Simulation summary

crystal, symmetry, case, functional, remark, result, lab value
rock salt plutonium monoselenide, -, -, DFT (PBEsol), -, lattice constant a 5.774 Å; density 11.15 g/cm³; mean distance to the nearest neighbour 2.887 Å; mean distance from Se to its 6 nearest neighbours 2.887 Å, a = 5.77 Å (NaCl type)
Ga2Al4AsSb5, Pmm2, "neutral Al vacancy defect (Vac_Al) (site 2 of 3), 24-atom cell, from the pure elements", DFT (r2SCAN), doubtful, formation energy 2.73 eV, -
Zr2O, Pnnm, "(110) surface, 11.4 Å film", DFT (r2SCAN), -, density of states within about 0.2 eV of the Fermi level 0.676 states/eV per atom, -
(11-20) Sc4Pt2AgZn surface, R-3m, 4.7 Å film, SevenNet-0 (machine-learned potential), -, surface energy 1.07 J/m², -
(100) Ga5PSb4 surface, Imm2, 4.2 Å film, DFT (PBEsol), -, surface energy 0.49 J/m², -
(010) In2B2PAs3 surface, Cm, 7.5 Å film, HSE12s, -, ionization energy 4.67 eV, -
Zr3Ti3GaSb2, P-62m, -, r2SCAN+SOC, -, density of states within about 0.4 eV of the Fermi level 0.506 states/eV per atom, -
LaPd4Zn8, C2/m, "Ga atom occupying a Zn lattice site (Ga_Zn) (14-fold site), 1 in 16", r2SCAN+rVV10, -, density of states within about 0.4 eV of the Fermi level 0.418 states/eV per atom, -
Ag4SiSe4, Cm, -, MACE-MPA-0 (machine-learned potential), -, bulk modulus 37 GPa, -
ZrMo3S8, P-6m2, "W atom occupying a Mo lattice site (W_Mo) (site 2 of 2), 1 in 9", r2SCAN+D3(BJ), -, density of states within about 0.4 eV of the Fermi level 0.136 states/eV per atom, -
(100) La4BBrCl4 surface, C2/m, 8.6 Å film, MS-PBEl, -, density of states within about 0.2 eV of the Fermi level 0.440 states/eV per atom, -
Mg4Zn4SeTe7, Pmm2, -, DFT (PBEsol), -, formation energy -0.63 eV per atom, -
D019 Fe3Ga, P63/mmc, -, DFT-LDA, -, density of states within about 0.4 eV of the Fermi level 1.061 states/eV per atom; spin polarisation near the Fermi level -6.18 %; largest spin moment on one atom 1.749 μB, "Fe3Ga (Fm-3m): ordered moment = 2.18 μB (for Fe, 298 K, site D)"
HfV2MoO6, R3, "Ta atom occupying a vanadium lattice site (Ta_V) (site 1 of 2), 1 in 8", vdW-DF-C09, doubtful: it includes the strain energy of another functional's geometry, substitution energy 1.16 eV, -
(100) Pd8SnSb2 surface, C2/m, 13.8 Å film, hybrid DFT (HSE06), -, work function 4.68 eV, -
TiPt3S3Te4Se, Cm, -, r2SCAN+D3(BJ), -, density 7.957 g/cm³; mean distance to the nearest neighbour 2.497 Å; lattice constant a 23.59 Å; lattice constant b 3.744 Å; lattice constant c 6.322 Å; β of the conventional cell 99.74 °, -